crystal, space group, system, theory, remark, static dielectric constant, experiment
LiAgCl2, "R-3m, No. 166", -, DFT (PBEsol), -, 6.1, -
Ga2O3, "R-3c, No. 167", using the Sc2O3 cell parameters, DFT (PBE), doubtful, 45.6, "unstrained Ga2O3 (β, monoclinic, C2/m): static permittivity = 10"